amorphous Al2O3 with 7.2 OH per nm², reaction MoCl5 → MoCl4* + Cl* at a full inhibitor layer of FC6H4NH2 (bound by FC6H4NH2 + OH* → C6H5NF* + H2O; 3.6 per nm²), less one molecule per cell,, 1.11 nm² cell, gas at 10 Pa by transition-state theory on HSE06-D3(BJ)//r2SCAN+rVV10 (remark: not checked against measurements; an unconfirmed saddle; in the adsorbed product the ligand only bridges to the surface; its electronic state is in doubt; one patch of a glass that a learned potential made; the product can fall back, so it assumes a further step that takes 1 s; the slab has a lower form; with estimated vibrations) => log₁₀ of the net reaction rate per surface site (s⁻¹) at 250 °C, side reactions ignored 1.5, log₁₀ of the net reaction rate per surface site (s⁻¹) at 400 °C, side reactions ignored -1.0, log₁₀ of the net reaction rate per surface site (s⁻¹) at 550 °C, side reactions ignored -3.3
amorphous HfO$_2$ with 6.7 × 10¹⁴ F atoms/cm², reaction F* + HfCl4 → Cl* + HfFCl3 at a full inhibitor layer of aniline (bound by aniline → aniline*; 3.3 per nm²), cell footprint 1.19 nm², gas pressure set to 10 Pa by transition-state theory on ωB97M-V//r2SCAN+rVV10 (remark: not checked against measurements; from a constrained structure, not a true saddle; one patch of a glass that a learned potential made; the slab has a lower form; the top may be a constrained point on the way into the layer; with estimated vibrations) => log₁₀ of the net reaction rate per surface site (s⁻¹) at 150 °C, side reactions ignored 0.4, log₁₀ of the net reaction rate per surface site (s⁻¹) at 250 °C, side reactions ignored 0.1, log₁₀ of the net reaction rate per surface site (s⁻¹) at 350 °C, side reactions ignored 0.0
a-MoO$_3$ surface (4.1 OH nm⁻²) representing the native oxide of molybdenum, reaction O-H* + Ru(EtCp)2 → O-Ru(EtCp)* + EtCpH (Ru(EtCp)2 = bis(ethylcyclopentadienyl)ruthenium) at a full inhibitor layer of bis(dimethylamino)dimethylsilane (bound by SiMe2(NMe2)2 + H* → SiC4H12N* + C2H7N; 2.0 per nm²), cell footprint 1.46 nm², gas pressure set to 10 Pa by transition-state theory on rev-vdW-DF2//r2SCAN+rVV10 (remark: not checked against measurements; a higher saddle may lie on the way; a spectator ligand has slipped on or left its metal; a structure isn't fully relaxed; no saddle was found; one patch of a glass that a learned potential made; the products lie above the transition state; with estimated vibrations) => log₁₀ of the net reaction rate per surface site (s⁻¹) at 150 °C, side reactions ignored -23.8, log₁₀ of the net reaction rate per surface site (s⁻¹) at 250 °C, side reactions ignored -19.4, log₁₀ of the net reaction rate per surface site (s⁻¹) at 350 °C, side reactions ignored -16.3
clean (100)-oriented TiN surface, reaction [C2H6N]* + Ru(EtCp)(NC4H4) → EtCp* + [C2H6N]Ru(NC4H4) (Ru(EtCp)(NC4H4) = (ethylcyclopentadienyl)(pyrrolyl)ruthenium) at a full inhibitor layer of bis(dimethylamino)dimethylsilane (bound by SiMe2(NMe2)2 → SiC4H12N* + C2H6N*; 1.1 per nm²), cell footprint 1.78 nm², gas pressure set to 10 Pa by transition-state theory on optB88-vdW//r2SCAN+rVV10 (remark: not checked against measurements; from a constrained structure, not a true saddle; its electronic state is in doubt; the final products' energy is unknown; with estimated vibrations) => log₁₀ of the net reaction rate per surface site (s⁻¹) at 150 °C, side reactions ignored -36.9, log₁₀ of the net reaction rate per surface site (s⁻¹) at 250 °C, side reactions ignored -30.1, log₁₀ of the net reaction rate per surface site (s⁻¹) at 350 °C, side reactions ignored -25.4
amorphous RuO$_2$ film on Ru(0001) bearing 3.8 OH/nm² (model of the native oxide on Ru), reaction O-H* + HfCp(OMe)3 → O-Hf(OMe)3* + CpH (HfCp(OMe)3 = (cyclopentadienyl)trimethoxohafnium), cell footprint 1.57 nm², gas pressure set to 10 Pa by transition-state theory on rev-vdW-DF2//r2SCAN+rVV10 (remark: this method missed its lab check on sticking probabilities; includes a change of the surface's moments; includes a rearrangement of the surface; its electronic state is in doubt; one patch of a glass that a learned potential made; other bonds change too; with estimated vibrations) => log₁₀ of the net reaction rate per surface site (s⁻¹) at 150 °C, side reactions ignored -2.9, log₁₀ of the net reaction rate per surface site (s⁻¹) at 250 °C, side reactions ignored -0.9, log₁₀ of the net reaction rate per surface site (s⁻¹) at 350 °C, side reactions ignored -1.8, log₁₀ of the net reaction rate per surface site (s⁻¹) at 450 °C, side reactions ignored -2.4
clean Cu(111) surface, reaction SiH2(NEt2)2 → C8H21N2Si* + H* (by C-H scission; SiH2(NEt2)2 = bis(diethylamino)silane) at a full inhibitor layer of aniline (bound by aniline → C6H6N* + ½ H2; 5.4 per nm²), cell footprint 1.48 nm², gas pressure set to 10 Pa by transition-state theory on optB88-vdW//r2SCAN+rVV10 (remark: not checked against measurements; a surface atom is drawn up, over an unknown barrier; from a constrained structure, not a true saddle; the final products' energy is unknown; with estimated vibrations) => log₁₀ of the net reaction rate per surface site (s⁻¹) at 150 °C, side reactions ignored -23.3, log₁₀ of the net reaction rate per surface site (s⁻¹) at 250 °C, side reactions ignored -19.4, log₁₀ of the net reaction rate per surface site (s⁻¹) at 350 °C, side reactions ignored -16.7
wurtzite CoO(0001) with 5.7 bridging OH per nm² (a model of cobalt's native oxide), reaction O-H* + SiMe2(NMe2)2 → O-SiMe2(NMe2)* + HNMe2 (SiMe2(NMe2)2 = bis(dimethylamino)dimethylsilane), 1.40 nm² cell, gas at 10 Pa by transition-state theory on HSE06-D3(BJ)//r2SCAN+rVV10 (remark: r2SCAN+rVV10 missed its lab check on sticking probabilities; a lower path may exist; includes a rearrangement of the surface; with estimated vibrations) => log₁₀ of the net reaction rate per surface site (s⁻¹) at 150 °C, side reactions ignored -7.7, log₁₀ of the net reaction rate per surface site (s⁻¹) at 250 °C, side reactions ignored -6.8, log₁₀ of the net reaction rate per surface site (s⁻¹) at 350 °C, side reactions ignored -6.2, log₁₀ of the net reaction rate per surface site (s⁻¹) at 450 °C, side reactions ignored -5.7
bare Pt(111), reaction C2H3O2* → CH3* + CO2 at a full inhibitor layer of acetic acid (bound by AcOH → C2H3O2* + ½ H2; 7.2 per nm²), 1.67 nm² cell by transition-state theory on r2SCAN+rVV10 (remark: this method missed its lab check on layers' densities and losses; a higher saddle may lie on the way; faster ways of decomposing weren't searched) => log₁₀ of the net reaction rate per surface site (s⁻¹) at 150 °C, side reactions ignored -15.8, log₁₀ of the net reaction rate per surface site (s⁻¹) at 250 °C, side reactions ignored -10.2, log₁₀ of the net reaction rate per surface site (s⁻¹) at 350 °C, side reactions ignored -6.4, log₁₀ of the net reaction rate per surface site (s⁻¹) at 450 °C, side reactions ignored -3.7
clean Ru(0001) surface, reaction [C4H7O2]* + Ru(tmm)(CO)3 → [C4H7O2]Ru(tmm)(CO)2* + CO (Ru(tmm)(CO)3 = tricarbonyl(trimethylenemethane)ruthenium) at a full inhibitor layer of butanoic acid (bound by nPrCOOH → C4H7O2* + ½ H2; 6.3 per nm²), cell footprint 1.57 nm², gas pressure set to 10 Pa by transition-state theory on r2SCAN+rVV10 (remark: not checked against measurements; from a constrained structure, not a true saddle; the final products' energy is unknown; with estimated vibrations) => log₁₀ of the net reaction rate per surface site (s⁻¹) at 150 °C, side reactions ignored -64.6, log₁₀ of the net reaction rate per surface site (s⁻¹) at 250 °C, side reactions ignored -52.5, log₁₀ of the net reaction rate per surface site (s⁻¹) at 350 °C, side reactions ignored -44.3
clean Mo(110) surface, reaction Mo(CO)6 → Mo(CO)5* + CO* at a full inhibitor layer of butanethiol (bound by BuSH → C4H9S* + ½ H2; 5.9 per nm²), cell footprint 1.54 nm², gas pressure set to 10 Pa by transition-state theory on rev-vdW-DF2//r2SCAN+rVV10 (remark: not checked against measurements; a higher saddle may lie on the way; from a constrained structure, not a true saddle; other bonds change too; the inhibitors move aside, over an unknown barrier; the top is only an upper limit; the top may be a constrained point on the way into the layer; with estimated vibrations) => log₁₀ of the net reaction rate per surface site (s⁻¹) at 150 °C, side reactions ignored -22.6, log₁₀ of the net reaction rate per surface site (s⁻¹) at 250 °C, side reactions ignored -18.7, log₁₀ of the net reaction rate per surface site (s⁻¹) at 350 °C, side reactions ignored -16.0
Si(100)-2×1:H, with a single H on every dimer atom, reaction Si-H* + SnCl4 → Si-SnCl3* + HCl, cell footprint 1.18 nm², gas pressure set to 10 Pa by transition-state theory on ωB97M-V//r2SCAN+rVV10 (remark: r2SCAN+rVV10 missed its lab check on sticking probabilities; an approximate top, which may be no true saddle) => log₁₀ of the net reaction rate per surface site (s⁻¹) at 150 °C, side reactions ignored -11.0, log₁₀ of the net reaction rate per surface site (s⁻¹) at 250 °C, side reactions ignored -8.8, log₁₀ of the net reaction rate per surface site (s⁻¹) at 350 °C, side reactions ignored -7.2, log₁₀ of the net reaction rate per surface site (s⁻¹) at 450 °C, side reactions ignored -6.1
clean W(110) surface, reaction Al(iBu)3 → Al(iBu)2* + iBu* (Al(iBu)3 = triisobutylaluminium) at a full inhibitor layer of aniline (bound by aniline → C6H6N* + ½ H2; 2.7 per nm²), cell footprint 1.48 nm², gas pressure set to 10 Pa by transition-state theory on rev-vdW-DF2//r2SCAN+rVV10 (remark: not checked against measurements; an unconfirmed saddle; the product can fall back, so it assumes a further step that takes 1 s; with estimated vibrations) => log₁₀ of the net reaction rate per surface site (s⁻¹) at 150 °C, side reactions ignored -31.7, log₁₀ of the net reaction rate per surface site (s⁻¹) at 250 °C, side reactions ignored -28.8, log₁₀ of the net reaction rate per surface site (s⁻¹) at 350 °C, side reactions ignored -26.8